Simulation summary

tetragonal Ta₈Nb [I4/mmm, tetragonal], (110)-oriented surface, 7.0 Å film / r2SCAN+SOC (remark: doubtful: it includes the strain energy of another functional's geometry) / γ_surf: 2.64 J/m²
orthorhombic Cd₄ZnS₅ [Imm2, orthorhombic], (100)-oriented surface, 8.1 Å film / Stillinger-Weber (force field) / γ_surf: 0.95 J/m²